First-principles data

gas-phase dissociative electron attachment e⁻ + Si(CH2SiMe3)Cl3 → SiCl3⁻ + CH2SiMe3 by PBE0-D3(BJ)//ωB97X-D3(BJ) (remark: not checked against measurements) -> thermodynamic threshold (T = 0 K) 1.14 eV
zinc monoxide, Ga<sub>Zn</sub>-N<sub>O</sub> associate, charge 0, atom: N with 1 Ga at 1.84 Å and 3 Zn at 1.94 to 1.95 Å, part of the defect by PBEsol ΔSCF on r2SCAN geometries (remark: such values missed their lab check) -> N 1s core-level binding energy shift relative to substitutional N on the O site in charge state -1 0.95 eV
ZrI4 adsorbed on Si-terminated ZrSi2(021) (axes c < a < b) by detailed balance with unit sticking on rev-vdW-DF2 (remark: this method missed its lab check on binding energies; some starts fell apart, so it may be short-lived) -> log10 of the desorption rate constant in s⁻¹ at 200 °C -6.0, log10 of the desorption rate constant in s⁻¹ at 300 °C -2.0, log10 of the desorption rate constant in s⁻¹ at 400 °C 0.9
Ga-Zn-O in the amorphous phase (Ga:Zn at. ratio 1:5), Zn atom (bonded to 4 O; 2.86 Å from the defect) at an O vacancy holding two H (charge 0; as two H on metals; the missing O was bonded to 2 Ga and 1 Zn; nearest metals Ga at 1.7 Å, Zn at 1.9 Å, Ga at 2.9 Å, Zn at 3.4 Å and Zn at 3.6 Å) by HSE06 on r2SCAN geometries (remark: such values missed their lab check; a learned potential made the glass; includes a lasting rearrangement of the glass) -> ⁶⁷Zn quadrupole coupling constant (C_Q) 19.4 MHz
Sc single atom on pristine 1T-phase ZrS<sub>2</sub> monolayer, free-standing, in its adsorbed configuration by r2SCAN+rVV10 -> Sc Bader charge 1.66 e, minimum Sc–S distance 2.38 angstrom, minimum Sc–Zr distance 3.43 angstrom
amorphous InGaZnO4 of low density (4.75 g/cm³), O atom (bonded to 1 In, 1 Ga and 1 Zn; 3.42 Å from the defect) at an O vacancy (charge 0; the missing O was bonded to 1 In and 1 Ga; nearest metals In at 1.6 Å, Ga at 1.6 Å, In at 3.2 Å, Zn at 3.6 Å and Ga at 3.8 Å) by r²SCAN (remark: such values missed their lab check; a learned potential made the glass) -> C_Q (e²qQ/h) of ¹⁷O 4.42 MHz, η<sub>Q</sub> 0.83
WCl<sub>6</sub> on Ir(111) precovered with 0.25 ML O in fcc sites, (2×2) cell, intact molecule, surface coverage 0.98 nm^-2 by r2SCAN+rVV10 (remark: partly dissociated, with a bond stretched by over 18%; at best metastable, as a reacted form is lower in r2SCAN+rVV10) -> net QTAIM charge of the adsorbate -0.46 e, work function change upon adsorption 0.02 eV, unsigned net spin moment of the adsorbate by Hirshfeld population analysis 1.14 μB
fluorinated (111) surface of cubic bixbyite Y<sub>2</sub>O<sub>3</sub>, 3.1 F atoms/nm², reaction Y* + F* + Al(CH3)3(g) → Y(CH3)* + AlF(CH3)2(g) at a top Y atom (originally bonded to 3 O and 3 F), 1.94 nm² surface cell by r2SCAN+rVV10 (remark: not checked against measurements) -> ΔE<sub>rxn</sub> for the ligand-uptake step 0.89 eV